First-principles data

| formula | space group | system | functional | remark | result |
|---|---|---|---|---|---|
| SnGe$_{2}$Si(101) slab | I$\bar{4}$2d | - | r2SCAN meta-GGA | - | surface energy σ 1.07 J/m2 |
| Cd$_{3}$SbI$_{3}$ | Cmc2$_{1}$ | - | HSE06 hybrid DFT | - | calculated band-gap energy 1.98 eV |
| CaCu2Ga2 | I4/mmm | (112) surface | r2SCAN meta-GGA | - | surface energy σ 1.08 J/m2 |
| CaGe$_{38}$TcTe$_{8}$Se$_{32}$ | P1 | - | r2SCAN meta-GGA | - | bulk modulus K 14 GPa |
| HfCuCsSe$_{2}$S | Cmcm | - | r2SCAN meta-GGA | - | volume per atom 25.5 Å^3/atom |
| Co$_{4}$ScB$_{4}$ | P2/c | - | r2SCAN meta-GGA | the magnetic order is undecided | maximum on-site magnetic moment 0.39 Bohr magnetons; saturation magnetization 0.00 T; modulus of the electron spin polarization P(E$_{F}$) 0.00 %; ferromagnetic stabilization energy relative to the lowest competing magnetic order -3 meV per magnetic atom |
| Al$_{3}$La$_{2}$Si$_{3}$ | P3m1 | - | r2SCAN meta-GGA | - | shear modulus 53 GPa; Young's modulus 129 GPa |
| VTa$_{4}$C$_{5}$ | I4/m | - | revTPSS | - | volume per atom 10.7 Å^3/atom |
| Ta$_{2}$Sn$_{2}$O$_{7}$ | Fd$\bar{3}$m | - | r2SCAN meta-GGA | - | magnetic moment per atom 0.00 μB/atom |
| GaCo$_{7}$Zr$_{4}$ | R$\bar{3}$m | - | r2SCAN meta-GGA | - | mass density 8.22 g/cm³; energy above the convex hull of competing phases 53 meV per atom; cohesive energy E$_{c}$ 5.16 eV atom⁻¹; DOS at the Fermi level 0.68 per eV per atom |
| Nb$_{4}$S$_{9}$ | R3m | scheme: MBD-FI, parts: layers | HSE06 without dispersion (on r2SCAN+rVV10's structures) | - | exfoliation energy E$_{exf}$ at the HSE06 level with no vdW term -4.9 meV/Å² |
| SnKP | P6$_{3}$mc | - | r2SCAN+rVV10 | - | formation energy -0.47 eV atom⁻¹ |
| Pd$_{2}$CaAs$_{2}$(130) slab | Pccn | - | r2SCAN meta-GGA | perhaps lowered by a distortion | surface energy σ 0.61 J/m2 |
| IrMgSr | P4/nmm | - | r2SCAN+rVV10 | - | magnetic moment per atom 0.00 μB/atom |
| AlLiRb$_{2}$As$_{2}$ | Ibam | - | HSE06+D3 | - | calculated band-gap energy 2.51 eV |
| Nb$_{2}$Ti$_{2}$N$_{5}$ | Cmcm | - | DFT (PBEsol) | - | bulk modulus K 281 GPa |